single Cu adatom on the Al(111) surface whose outermost layer is one-quarter Ag / transition-state theory on RPBE with r2SCAN+rVV10's prefactor (remark: not checked against measurements; the added element's arrangement is assumed; the prefactor is assumed, and may be tenfold off) / atomic exchange rate per path, adatom with surface atom, at 25 °C: 74000 s⁻¹ / atomic exchange rate per path, adatom with surface atom, at 100 °C: 2.4e+06 s⁻¹ / atomic exchange rate per path, adatom with surface atom, at 250 °C: 1.3e+08 s⁻¹ / atomic exchange rate per path, adatom with surface atom, at 400 °C: 1.2e+09 s⁻¹
2H-WSe2 (P63/mmc) with N on 1% of the Se sites (3.2×10²⁰ cm⁻³), bulk layered crystal, periodic array of neutral dopants, at the undoped r2SCAN+rVV10 lattice, no spin-orbit coupling / TASK on r2SCAN+rVV10 geometries (remark: not checked against measurements; its carriers are neither clearly free nor bound) / supercell magnetic moment per dopant atom: 0.81 μ_B / local magnetic moment of N: 0.13 μ_B / magnetization on the sites adjacent to N: 0.05 μ_B